Simulation summary

Compound	Symmetry	Case	Method	Result	expt.
La6P5Se	C2/m	-	r2SCAN+rVV10	zz component of the Se electric-field-gradient tensor in its principal axis system -0.08 ×10²¹ V/m²; selenium electric field gradient (EFG) asymmetry parameter 1	-
Nb₂Ni₃Zn	Fmmm, orthorhombic	-	DFT (r2SCAN)	average partial charge on niobium by Bader partitioning 0.96 e; average partial charge on nickel by Bader partitioning -0.57 e; average partial charge on zinc by Bader partitioning -0.22 e	-
Y3Mg3IrPdCu	P-6	193Ir Mössbauer spectrum	DFT (r2SCAN)	δ_IS (Ir, rel. to Ir metal) 2.17 mm/s	-
FePd₄PtP	P4/mmm, tetragonal	-	DFT (r2SCAN)	bulk modulus 195 GPa	-
matlockite-type europium(III) oxychloride	-	-	DFT (r2SCAN)	shear modulus μ 36.6 GPa; modulus of elasticity 94.0 GPa; Poisson's ratio 0.29; mass density 6.32 g/cm^3; bulk modulus −V(∂P/∂V) 67.7 GPa; universal anisotropy index (5G_V/G_R + K_V/K_R − 6) 0.80	density 6.42 g/cm³
C₁₂H₁₈O₅	P1̄, triclinic	-	r2SCAN+rVV10	electron effective mass 8.70 mₑ	-
YFeRuB2	I-4m2	-	DFT (r2SCAN)	bulk modulus 96 GPa	-
hexagonal molybdenum phosphide	-	-	DFT (r2SCAN)	absorption cross section per unit volume of a small sphere in water from 400 to 700 nm 9.6 μm²/μm³; absorption cross section per unit volume of a small sphere in water from 700 to 1350 nm 7.8 μm²/μm³	-
K3Bi3SnTe8	R-3m	-	r2SCAN+rVV10	zz component of the K electric-field-gradient tensor in its principal axis system -1.20 ×10²¹ V/m²; potassium electric field gradient (EFG) asymmetry parameter 0.05; absolute value of eQV_zz/h at the potassium nucleus 1.75 MHz; K NQR frequency ν_NQR (highest line) 0.875 MHz; zz component of the Bi electric-field-gradient tensor in its principal axis system 3.40 ×10²¹ V/m²; bismuth electric field gradient (EFG) asymmetry parameter 0.97	-
Mg₈RuGa₂	C2/m, monoclinic	-	DFT (r2SCAN)	plasma frequency ω_p 4.32 eV; rms Fermi velocity ⟨v_F²⟩^(1/2) 5.98 ×10⁵ m/s; ρ·λ 16.9 ×10⁻¹⁶ Ω m²; ħω_p,min 3.95 eV; maximum plasma frequency 4.54 eV; ρ_0λ along the best axis 15.1 ×10⁻¹⁶ Ω m²	-
Nb₆InSb	Pm3̄, cubic	-	DFT (r2SCAN)	calculated energy gap including spin-orbit interaction 0.00 eV	-
Tl₂Pd₃PtS₆	P3̄m1, trigonal	-	DFT (r2SCAN)	shortest Pd–S bond length 2.36 Å; shortest Pt–S bond length 2.40 Å; shortest Tl–Pd bond length 3.10 Å	-